Computed values

compound & case & theory & remark & result \\
\hline
bare Cu(111) & Cl atom (in Cl3Si; bonded to Si; one of 2 alike) of reacted SiCl4 (split into Cl3Si (on Cu) and Cl (on Cu)), coverage 1.14 per nm² & RPBE ΔSCF on r2SCAN+rVV10 geometries & its lab check passed, but had no case like this; other products may be lower & Cl 2p3/2 BE (vs. E$_{F}$, one-point calibration to experiment) 199.00 eV \\
gas-phase reaction GaBr3(OH2) → GaBr3 + H2O & - & ωB97M-V//PBE0-D3(BJ) & this method missed its lab check & bond dissociation enthalpy (BDE) at 298 K 72.0 kJ/mol; Gibbs free energy of reaction at 298 K and 1 bar 35 kJ/mol; Gibbs free energy of reaction at 500 K and 1 bar 9 kJ/mol; Gibbs free energy of reaction at 700 K and 1 bar -16 kJ/mol \\
substitutional Cr on the Mo site in freestanding MoSi$_{2}$N$_{4}$ monolayer & - & r2SCAN+rVV10 & - & ground-state charge for electron chemical potential at midgap 0.00 e \\
Lu-doped wurtzite Al$_{0.83}$Sc$_{0.17}$N with Lu on 8.33% of cation sites & stress-free, one quasi-random Al36Sc8Lu4N48 cell, lowest unconstrained path found for polarization reversal in 48 formula units & r2SCAN+rVV10 & not checked against measurements & polarisation switching barrier 66.5 meV per formula unit \\
vacancy of Pb paired with a vacancy of O at the head-to-tail 90° domain wall on (101) in tetragonal PbTiO3 & charge 0, defect at (0, 0, 0) and (-0.5, -0.5, 0) of the non-polar parent's cell, one defect per 89 Å² of wall & r2SCAN+rVV10 & not checked against measurements & trapping energy of the defect at the domain wall, positive if attractive 0.285 eV; abs(E$_{domain}$ 1 − E$_{domain}$ 2) of the defect 0.385 eV \\
α-cristobalite SiO$_{2}$(101) surface with a single-silanol density of 4.9 nm⁻² & reaction Hf-O-H* + Ti(OMe)4 → Hf-O-Ti(OMe)3* + MeOH (next cycle's ligand exchange; following O-H* + HfCl4 → O-HfCl3* + HCl and then O-HfCl3* + H2O → O-HfCl2(OH)* + HCl and then O-HfCl2(OH)* + H2O → O-HfCl(OH)2* + HCl and then O-HfCl(OH)2* + H2O → O-Hf(OH)3* + HCl; the grafted Hf is bonded to one O and one OH of the surface), 1.63 nm² cell & r2SCAN+rVV10 & - & length of the newly formed Ti-O bond in the product 1.79 Å \\
dissociative electron ionisation of an isolated Ru(OAc)$_{2}$ molecule into Ru(OAc)⁺, neutral OAc and 2 outgoing electrons & - & PBE0-D3(BJ)//ωB97X-D3(BJ) & not checked against measurements & thermodynamic threshold (T = 0 K) 11.75 eV \\
Ti(CH$_{3}$NCH$_{2}$) adsorbed on TiN(100) exposing both N and Ti atoms & - & rev-vdW-DF2 & - & d$_{max}$(C-N) within the adsorbate 1.44 Å; internal Ti-H bond length of the adsorbate 2.13 Å \\
CH$_{2}$I + I⁺ + 2e⁻ channel in the electron ionization of gas-phase CH$_{2}$I$_{2}$ & - & CCSD(T)//ωB97X-D3(BJ) & - & thermodynamic threshold (T = 0 K) 12.36 eV \\
GeH$_{4}$/NiAl(110) adsorption system with a bare substrate & coverage 1.08 per nm², intact & rev-vdW-DF2 & the same calculation in r2SCAN+rVV10 missed its lab check; at best metastable, as a reacted form is lower in r2SCAN+rVV10 & E$_{ads}$ (negative for stable adsorption) -0.19 eV \\
amorphous HfO$_{2}$ with 6.7 OH per 100 Å² of surface & reaction O-H* + HfCp2Me2 → O-Hf(C5H5)2Me* + CH4 (HfCp2Me2 = bis(cyclopentadienyl)dimethylhafnium) at a full inhibitor layer of acetic acid (bound by AcOH + OH* → C2H3O2* + H2O; 6.7 per nm²), less one molecule per cell,, 1.19 nm² cell, gas at 10 Pa & transition-state theory on rev-vdW-DF2//r2SCAN+rVV10 & not checked against measurements; a surface atom is drawn up, over an unknown barrier; an unconfirmed saddle; one patch of a glass that a learned potential made; with estimated vibrations & Arrhenius activation energy for reaction from the adsorbed state (250 °C) 1.37 eV; log10 k$_{fwd}$ (k$_{fwd}$ in s⁻¹, adsorbed reactant) at 250 °C -1.6; log10 of the reverse rate constant in s⁻¹ at 250 °C -10.6; log10 of the reaction probability at 250 °C -14.3 \\
antipolar Pbca-ZrO$_{2}$ with 3.12% of the host cations replaced by magnesium and 1.56% of the oxygen sites left vacant to compensate & clamped to the polar phase's (111) plane at +3% biaxial strain, in its own lowest orientation, one quasi-random Zr31MgO63 cell & HSE06 on r2SCAN+rVV10 geometries & not checked against measurements & computed energy gap (counting any defect levels) 5.1 eV \\